Computed values

the gas-phase conversion of MoOCl4 to MoO(CH3S)Cl3 via protonolysis by CH3SH with release of HCl was studied in ωB97X-D3(BJ), where its reacting Mo-Cl bond length in reactant 1 equals 2.27 angstrom, its Mayer bond order of the reacting Mo-Cl bond in the first reactant equals 1.09, its q(Mo) (Hirshfeld, reactant 1) equals 0.82 e, its r(H-S) for the reacting bond of reactant 2 equals 1.34 angstrom and its MBO of the reacting H–S bond in reactant 2 equals 0.98.